According to PBE, FeMn2PtNi4 (P4mm, no. 99) has a spin polarisation in the vicinity of the Fermi level of -34.49 % and a highest spin magnetic moment among all atomic sites of 3.385 Bohr magnetons.
According to CHGNet 0.3.0 (machine-learned potential), Na2VOsO6 (R-3, no. 148) has a bulk modulus of 123 GPa.